r2SCAN gives the Ni_Pt defect (site 1 of 2) in CrPt3 (I4/mmm) (on 1 of 24 sublattice sites) (remark: doubtful) an a-axis lattice constant of 3.875 angstrom, a c-axis lattice parameter of 7.827 angstrom, an avg. dopant–NN distance (12 neighbors) of 2.710 angstrom and a relative change in volume per atom of -0.868 %.
EAM (force field) gives the (11-20) surface of PtPdNi2 (R-3m) (6.7 Å film) a surface energy per unit area of 2.2 J/m^2.
r2SCAN predicts that the Hg_Zn defect (site 2 of 2) in ZrPd5Zn4 (P4/mmm) (on 1 of 16 sublattice sites) has an a-axis lattice constant of 3.042 angstrom, a c-axis lattice parameter of 16.16 angstrom, an avg. dopant–NN distance (8 neighbors) of 2.730 angstrom and a relative change in volume per atom of 1.391 %.
r2SCAN+SOC predicts that ZnInAsSe (R3m) (remark: doubtful: it includes the strain energy of another functional's geometry) has an E_f of -0.6 eV atom⁻¹.
PBEsol predicts that a neutral C interstitial in HfPd14Al (P4/mmm) (32-atom cell) has a density of states within about 0.4 eV of the Fermi energy of 0.852 states/eV per atom.
r2SCAN+rVV10+SOC predicts that the (010) facet of GaAl2N3 (Cc) (14.1 Å thick film) (remark: doubtful: it includes the strain energy of another functional's geometry) has a surface energy per unit area of 2.5 J/m^2.
TASK predicts that the P_O defect in cubic barium zirconate (Pm-3m) (with 4.17% phosphorus) has a total spin moment m_s of the cell of 0.997 Bohr magnetons and a highest spin moment of any atom of 0.360 Bohr magnetons.
r2SCAN+rVV10 predicts that a sheet of TaSn2PtSe8 (Pm) (2 layers) has an E_vac − E_F of 5.3 eV.
PBEsol gives LaY4Bi4Sb (Immm) a density of states within about 0.4 eV of the Fermi energy of 0.189 states/eV per atom and a mixing energy relative to La5Bi4Sb and Y5Bi4Sb in the Immm structure of 9.051 meV/atom.
r2SCAN+rVV10 predicts that TaPtSe2Te2 (P-3m1) has an a-axis lattice constant of 3.711 angstrom and a c-axis lattice parameter of 12.35 angstrom.
r2SCAN gives a (101) surface slab of Pt4Au (t_film ≈ 10 Å, surface ∥ parent {531}_cubic, outermost Pt → Pd) a calculated band-gap energy of 0.0 eV.
r2SCAN+D3(BJ)-ATM predicts that the Pd_Sn defect in Au2AgIn2Sn (P-4m2) (on 1 of 4 sublattice sites) has a density of states within about 0.4 eV of the Fermi energy of 0.356 states/eV per atom.